{"compound": "Pd2BaPSb", "space_group": "Fmmm, no. 69", "system": "Se_P, 1 out of 6", "method": "DFT (LDA)", "density of states within about 0.4 eV of the Fermi level [states/eV per atom]": 0.429}
{"compound": "MgTl2SiSe4", "space_group": "I-42m", "system": "(100) surface, 4.0 Å film", "method": "LAK", "ionization potential [eV]": 5.90}
{"compound": "MgCaP2Se6", "space_group": "R3, no. 146", "method": "HSE06+D3", "calculated band gap [eV]": 3.16}
{"compound": "AlPtY2", "space_group": "P4/mmm, no. 123", "system": "(110) slab, d_slab = 7.5 Å", "method": "r2SCAN+D3(BJ)+SOC", "surface energy [J/m²]": 1.46}
{"compound": "Ge4SSe3", "space_group": "P2_1, no. 4", "system": "Sb_Ge (site 4 of 4), 1 out of 16", "method": "hybrid DFT (HSE06)", "calculated gap between filled and empty levels [eV]": 0.000}
{"compound": "In7Pd2Sc", "space_group": "I4/mmm, no. 139", "method": "DFT (PBEsol)", "volume [Å³ per atom]": 21.6}
{"compound": "Sn2CuPd5", "space_group": "Pbam, no. 55", "method": "DFT (PBEsol)", "density of states within about 0.4 eV of the Fermi level [states/eV per atom]": 0.357}
{"compound": "PdRb2F6", "space_group": "Fm-3m, no. 225", "system": "(111) slab, d_slab = 4.9 Å", "method": "DFT (PBEsol)", "surface energy [J/m²]": 0.10}
{"compound": "Ga2Sc6O", "space_group": "Fm-3m, no. 225", "method": "mBEEF", "density of states within about 0.4 eV of the Fermi level [states/eV per atom]": 0.983}
{"compound": "Al2ScB6", "space_group": "P6/mmm, no. 191", "system": "neutral Va_B, 54-atom cell, μ_i = μ_i(pure element)", "method": "hybrid DFT (HSE06)", "remark": "doubtful: it includes the strain energy of another functional's geometry", "formation energy [eV]": 2.72}
{"compound": "Mo3B2", "space_group": "P4/mbm, no. 127", "system": "Cl_B, 1 out of 12", "method": "vdW-DF3-opt1", "density of states within about 0.4 eV of the Fermi level [states/eV per atom]": 0.584}
{"compound": "Pb2SeTe", "space_group": "Pmn21", "system": "(100) surface, 4.5 Å film", "method": "WC", "ionization potential [eV]": 4.77}